Computed values

DFT (r2SCAN) predicts that the Σ55 (756)[11-2] symmetric tilt grain boundary in fcc Al has a nearest-neighbour Al–Al spacing (minimum) of 2.63 Å.